DFT results

| Compound | Space group | System | Theory | Remark | Computed Eg [eV] |
|---|---|---|---|---|---|
| Sr2AuAl(11-20) surface | R3m | t_film = 6.7 Å | HSE06 | - | 0.0 |
| MoPt3(110) surface | Pmmm | t_film = 6.8 Å | HSEsol | - | 0.0 |
| CaLaCuGa(110) surface | F-43m | t_film = 10.2 Å | HSE12s | - | 0.0 |
| Sr2Sb2Te | - | slab cut parallel to the (101) plane, slab thickness of about 12 Å, indexed in the ordered cell, Sb atoms nearest the surface replaced with As | HSEsol+SOC | doubtful: so small a gap may close between the k-points | 0.0 |